the study of a defect (r²SCAN, against HSE06's band edges) run on O12 Ti3 W2 (Pbcn), nickel interstitial finished: defect formation energy E_f (E_F at midgap, most favorable chemical potentials) = -1.11 eV, energy to form the interstitial from its elemental reservoir at a mid-gap Fermi level = -1.52 eV